DFT results

When a Si atom (bonded to 3 H and Si; 2.7 Å above the adsorbate-free surface's top heavy atom) of intact adsorbed Si2H6 on surface-fluorinated monoclinic HfO₂(001) bearing 7.6 bridging fluorine atoms per square nanometer (surface concentration Γ = 0.95 nm⁻²) is calculated with r²SCAN ΔSCF on r²SCAN+rVV10 geometries (remark: not checked against measurements; one of several forms of this termination; the surface is metastable, as it has a lower form), the Si 2p3/2 XPS chemical shift referenced to the Si atom bonded to Si and 3 H in the free Si₂H₆ molecule is -0.55 eV, the initial-state Si 2p3/2 binding energy shift with respect to Si bound to 3 H and another Si in gaseous Si₂H₆ is 0.44 eV and the final-state contribution to the Si 2p3/2 core-level shift relative to Si bonded to 3 H and Si in gas-phase Si₂H₆ is -0.99 eV.
We ran r²SCAN ΔSCF on r²SCAN+rVV10 geometries on a Si atom (bonded to 3 O and C) of intact adsorbed (3-aminopropyl)triethoxysilane on clean Ru(0001) (surface concentration Γ = 0.63 nm⁻²) (remark: not checked against measurements) and found that its core-level Si 2p3/2 binding-energy shift (relative to Si bonded to 3 O and C in gaseous APTES, after adding the adsorbate-free surface's work function) is 0.92 eV, its initial-state part of the Si 2p3/2 shift (relative to Si bonded to 3 O and C in gaseous APTES, after adding the adsorbate-free surface's work function) is 2.79 eV and its final-state (screening) part of the Si 2p3/2 shift (relative to Si bonded to 3 O and C in gaseous APTES, after adding the adsorbate-free surface's work function) is -1.87 eV.
We ran HSE06 ΔSCF on r²SCAN+rVV10 geometries on a Si atom (bonded to 2 F, and to O of the surface) of intact adsorbed SiF2 on α-cristobalite SiO₂(101) surface with 2.4 OSi(CH3)3 and 2.4 OH groups per nm² (surface concentration Γ = 0.61 nm⁻²) (remark: not checked against measurements; one of several forms of this termination; at best metastable, as a reacted form is lower) and found that its Si 2p3/2 BE shift from Si with 2 bonded F neighbors in SiF₂ vapor is -2.71 eV.
When a Si atom (in C3H9Si; bonded to 3 C, and to 3 Cu of the surface) of the adsorbed product of the step SiHMe3 → SiMe3* + H* on clean Cu(111) (surface concentration Γ = 1.14 nm⁻²) is calculated with r²SCAN ΔSCF on r²SCAN+rVV10 geometries (remark: not checked against measurements; the product may have lower forms), the core-level Si 2p3/2 binding-energy shift (relative to Si bonded to H and 3 C in gaseous SiHMe3, after adding the adsorbate-free surface's work function) is -1.61 eV, the initial-state part of the Si 2p3/2 shift (relative to Si bonded to H and 3 C in gaseous SiHMe3, after adding the adsorbate-free surface's work function) is 1.28 eV and the final-state (screening) part of the Si 2p3/2 shift (relative to Si bonded to H and 3 C in gaseous SiHMe3, after adding the adsorbate-free surface's work function) is -2.89 eV.
When a Si atom (in Cl5Si2; bonded to 2 Cl and Si, and to Si of the surface) of the adsorbed product of the step Si-H* + Si2Cl6 → Si-Si(SiCl3)Cl2* + HCl (SiCl3 = trichlorosilyl) on H-terminated Si₀.₅Ge₀.₅(100)-(2×1) (one H per dimer atom) (surface concentration Γ = 0.82 nm⁻²) is calculated with PBEsol ΔSCF on r²SCAN+rVV10 geometries (remark: not checked against measurements; one random arrangement of the alloy; the product may have lower forms), the Si 2p3/2 XPS chemical shift referenced to the Si atom bonded to Si and 3 Cl in the free Si₂Cl₆ molecule is -2.89 eV.